Simulation summary

When the etch step COF2(g) → COF (on 1 Hf and 1 O) + F (on 2 Hf), with the surface's Hf-O formed, and Hf-O parted (COF2 breaking its C-F bond) on clean m-HfO2(001) (1.06 nm² cell) is calculated with r2SCAN+rVV10 (remark: not checked against measurements; a higher saddle may lie on the way; no saddle was found; the barrier from the intact adsorbed state is unknown; the saddle covers only a later part of the step; the surface is metastable, as it has a lower form), the activation barrier (from the start of the path) is 0.00 eV.
When the ligand transfer F* + Hhfac → hfac* + HF, which hands hfac to a top Zr atom (originally bonded to 6 F) on (-111) face of β-ZrF4 (1.80 nm² cell) is calculated with HSE06-D3(BJ)//r2SCAN+rVV10 (remark: r2SCAN+rVV10 missed its lab check on barriers; the barrier may be largely the molecule's release from another site), the activation barrier (from the adsorbed state) is 0.92 eV, the transition-state energy (relative to the separated reactants) is 0.04 eV, the reverse barrier (from the adsorbed products) is 0.11 eV and the overall barrier (largest rise from any state to a later one, desorption included) is 0.92 eV.
When the reaction O-Mo(NtBu)2(NMe2)* + H2O → O-Mo(NtBu)(NHtBu)(NMe2)(OH)* (addition across a double bond; following O-H* + Mo(NtBu)2(NMe2)2 → O-Mo(NtBu)2(NMe2)* + HNMe2; the grafted Mo is bonded to one O of the surface) on α-cristobalite SiO2(101) with 4.9 single silanols per nm² (1.63 nm² cell) is calculated with rev-vdW-DF2//r2SCAN+rVV10 (remark: not checked against measurements), the activation barrier (from the adsorbed state) is 0.54 eV, the transition-state energy (relative to the separated reactants) is -0.15 eV and the reverse barrier is 0.35 eV.
We ran HSE06-D3(BJ)//r2SCAN+rVV10 on the reaction SiCl3* → SiCl2* + Cl* (decomposition of an adsorbed fragment; the group's Cl moves to a surface Si atom that is two bonds from its site, and its Si atom bonds to a surface Si atom that is bonded to its site) at two neighbouring rebonded atoms at a step's foot (Si-SiCl3 and Si-Cl) on otherwise clean silicon (001) surface with (2×1) terraces separated by rebonded SB steps (4.73 nm² cell) (remark: r2SCAN+rVV10 missed its lab check on barriers; a bare dimer is flat rather than buckled in some state; its electronic state is in doubt; the steps were kept buckled, though a level form with spins is lower in some methods) and found that its activation barrier is 0.83 eV and its reverse barrier is 1.43 eV.
We ran r2SCAN+rVV10 on the etch step (*Ge)2(*GeF)GeF + HF(g) → (*Ge)2GeF2 + *GeHF (HF breaking the Ge-Ge dimer bond) on Ge(100)-(2×1), with one F on each dimer atom (1.28 nm² cell) (remark: this method missed its lab check on barriers) and found that its activation barrier (from the adsorbed state) is 1.33 eV.
When the reaction O-H* + (O)2SiH2* → (O)3SiH* + H2 (later ligand exchange; following O-H* + SiH2Cl2 → O-SiH2Cl* + HCl and then O-H* + O-SiH2Cl* → (O)2SiH2* + HCl; the grafted Si is bonded to two O of the surface) on hydroxylated α-Al2O3(0001) with 15.3 bridging OH per nm² (1.37 nm² cell) is calculated with rev-vdW-DF2//r2SCAN+rVV10 (remark: r2SCAN+rVV10 missed its lab check on barriers), the activation barrier is 1.23 eV and the reverse barrier (from the adsorbed products) is 1.55 eV.
We ran ωB97M-V//r2SCAN+rVV10 with a CCSD(T) cluster correction on the ligand transfer F* + AlCl3 → Cl* + AlFCl2, which hands Cl to a top Si atom (originally bonded to 3 N and 1 F) on β-Si3N4(0001) facet functionalized with F at 6.0/nm² and NH at 6.0/nm² (1.50 nm² cell) (remark: r2SCAN+rVV10 missed its lab check on barriers; a higher saddle may lie on the way; the saddle covers only part of the step; the saddle may be that of another motion) and found that its activation barrier (from the adsorbed state) is 0.99 eV, its transition-state energy (relative to the separated reactants) is -0.05 eV, its reverse barrier (from the adsorbed products) is 0.69 eV and its overall barrier (largest rise from any state to a later one, desorption included) is 1.42 eV.
We ran RPBE//r2SCAN+rVV10 on the reaction O-H* + ZrCp(NMe2)3 → O-Zr(C5H5)(NMe2)2* + HNMe2 (first ligand exchange) on amorphous InGaZnO4 surface with 6.9 OH groups per square nanometer (1.16 nm² cell) (remark: r2SCAN+rVV10 missed its lab check on barriers; a barrierless path may exist; a higher saddle may lie on the way; one patch of a glass that a learned potential made) and found that its activation barrier (from the adsorbed state) is 0.52 eV, its transition-state energy (relative to the separated reactants) is 0.81 eV, its reverse barrier (from the adsorbed products) is 0.68 eV and its overall barrier (largest rise from any state to a later one, desorption included) is 0.81 eV.
We ran r2SCAN+rVV10 on the reaction H2O → OH* + H* (dissociative adsorption) on bare Au(111) (1.16 nm² cell) (remark: this method missed its lab check on barriers) and found that its activation barrier (from the adsorbed state) is 1.77 eV, its transition-state energy (relative to the separated reactants) is 1.44 eV, its reverse barrier is 0.19 eV and its overall barrier (largest rise from any state to a later one) is 1.77 eV.
When the reaction CCl4(g) → CCl3* + Cl* (dissociative adsorption; CCl3 goes to the As atom and Cl to the Ga atom) at the two atoms of one dimer (bare Ga and bare As) on adsorbate-free GaAs(001) with the c(4×4)α structure (the dimer is the middle one of its block, 1.28 nm² cell) is calculated with RPBE//r2SCAN+rVV10 (remark: r2SCAN+rVV10 missed its lab check on barriers), the activation barrier (from the adsorbed state) is 0.17 eV, the transition-state energy (relative to the separated reactants) is 0.43 eV, the reverse barrier is 1.21 eV and the overall barrier (largest rise from any state to a later one) is 0.43 eV.